Calculations on Ca2YS3 (C2/m, No. 12) with r2SCAN, from the optical spectrum yield a Drude plasma frequency of 3.99 eV.
Calculations on LuPt (Pm-3m, No. 221) with r2SCAN, from the optical spectrum yield a Drude plasma frequency of 7.66 eV.
Calculations on SrCu2Ge (R-3m, No. 166) (wavelength: 633, thickness: 10) with PBEsol, from the optical spectrum yield a Drude plasma frequency of 5.06 eV.
With PBEsol, from the optical spectrum, we obtain for Nb2Ga7C (R-3m, No. 166) (wavelength: 532, thickness: 10) a Drude plasma frequency of 6.18 eV.
Calculations on palladium dioxide (PdO2) (P4_2/mnm, No. 136) with r2SCAN, from the optical spectrum yield a Drude plasma frequency of 3.09 eV.
Calculations on TlPbTe2F2 (P4mm, No. 99) with r2SCAN+rVV10, from the optical spectrum yield a Drude plasma frequency of 5.67 eV.
Calculations on SrCaPb4Sn2 (P4/mmm, No. 123) with r2SCAN, from the optical spectrum yield a Drude plasma frequency of 4.36 eV.
Calculations on LiPtSb (F-43m) with r2SCAN+rVV10, from the optical spectrum yield a Drude plasma frequency of 7.25 eV.
Calculations on Ta3CAs (Cmcm) with r2SCAN, from the optical spectrum yield a Drude plasma frequency of 4.71 eV.
With r2SCAN, from the optical spectrum, we obtain for NbMoB4 (P6/mmm, No. 191) a Drude plasma frequency of 7.06 eV.
Calculations on Sc2SnP (R-3m, No. 166) with r2SCAN, from the optical spectrum yield a Drude plasma frequency of 3.63 eV.
Calculations on BaInSn4 (P6/mmm, No. 191) with r2SCAN, from the optical spectrum yield a Drude plasma frequency of 6.46 eV.
Calculations on Pt3C2O2 (P-31m) (wavelength: 1064, thickness: 10) with PBEsol, from the optical spectrum yield a Drude plasma frequency of 4.76 eV.
With r2SCAN, from the optical spectrum, we obtain for NbPtSi (Pnma, No. 62) a Drude plasma frequency of 2.88 eV.
With PBE, from the optical spectrum, we obtain for InSb2Te (R-3m) (wavelength: 532, thickness: 10) a Drude plasma frequency of 8.16 eV.
With PBEsol, from the optical spectrum, we obtain for ScTiSi (P4/nmm, No. 129) (wavelength: 633, thickness: 10) a Drude plasma frequency of 2.86 eV.